Simulation summary

crystal, symmetry, case, method, lowest ω_opt(Γ) (< 0 if imaginary) [1/cm]
Cu2GaAlSe4, I-4, +3.6% shear strain between [110] and [001], PET-OMAD-S (machine-learned potential), 58.98
InSiS3, No. 162, -0.5% (0001) biaxial strain, LDA, 51.77